Simulation summary

When Pb$_2$SeTe (P4mm) (uniaxial strain ε = +1% along [001]) is calculated with MACE-MPA-0 (machine-learned potential) (remark: without LO-TO splitting), the highest Γ-point phonon frequency is 101 cm-1.